MgSn2O3 [P4mm] was studied in M06-SX, where its calculated Eg^dir equals 2.475 eV. Within HSE06, Ca3SbBrCl2 [P4/mmm] is found to have an elastic stiffness constant C33 of 79.59 GPa, an elastic stiffness constant C44 of 16.48 GPa, a ν_VRH of 0.230, a longitudinal sound speed in the polycrystalline material of 4.552 km/s, a transverse wave speed cT in a polycrystalline solid of 2.695 km/s and an elastic-constant Debye temperature TD of 282.1 K.